DFT results

| formula | symmetry | case | method | remark | result |
|---|---|---|---|---|---|
| Cr47SnC48 | #189 | - | r²SCAN | - | total magnetic moment per atom 0.0 μB/atom |
| Gd8Lu7VO24 | #2 | - | r²SCAN | - | bulk modulus K 160 GPa |
| Mn3Co8Si5 | Pm-3m | (211) surface | r²SCAN | - | E_surf 2.5 J/m^2 |
| Sc3Ga5O12(100) surface | #230 | - | r²SCAN | may be polar | E_surf 2.0 J/m^2 |
| Sb4Te3Se3 | Cm | - | the study of doping limits (r2SCAN+rVV10, against HSE06's band edges) | - | n-type Fermi-level pinning position below the conduction band edge 0.09 eV; p-type doping limit above the VBM -0.46 eV; lesser of the p-type doping limit above E_V and the n-type doping limit below E_C -0.46 eV |
| beta-CsBiS2 | - | - | r²SCAN | - | shear modulus 9 GPa; modulus of elasticity 23 GPa |
| Rh5CdGa4(105) surface | #123 | - | r²SCAN | - | E_surf 1.6 J/m^2 |
| Cu2HgSiTe2Se2(101) surface | #5 | - | HSE06, as a correction to r2SCAN+rVV10 | - | IP (HSE06) 5.43 eV; depth of the HSE06 conduction band minimum below the vacuum level 4.45 eV |